compound  system  functional  bond order (Wiberg) of the Si–C linkage to the departing fragment  q_IAO(central Si) [e]  IAO atomic charge on the departing C atom [e]
the third transition state in the aqueous cleavage of the Si-C bond of SiF3-CH2Si(OH)3 (a cluster model of SiC or SiCO) by HF2⁻  3 further explicit waters, etchant at 1 mol/L, associative path; at this point: Si-C breaks and 3 H transfers  ωB97M-V/SMD//B3LYP-D4  0.33  2.00  -1.22